Q: What does HSE06 hybrid DFT give for AlGaP2 (P-4m2) (remark: doubtful: it includes the strain energy of another functional's geometry)?
A: The energy relative to the composition-weighted average of GaP and AlP in their F-43m forms is 2.415 meV per atom.